First-principles data

Within rev-vdW-DF2, a sheet of MoTe2 (two layers, parallel, Te over a hollow) is found to have a lattice constant a of 3.534 Å, a mean distance to the nearest neighbour of 2.730 Å, a height between the outermost atoms of 10.69 Å and a spacing of the two layers' centres of 7.066 Å. ordered Hf0.5Zr0.5N (space group C2/m) was studied in DFT (PBEsol), where its lattice constant a equals 10.60 Å, its lattice constant b equals 3.199 Å, its lattice constant c equals 5.549 Å, its density equals 10.67 g/cm³, its mean distance to the nearest neighbour equals 2.248 Å and its β of the conventional cell equals 100.1 °.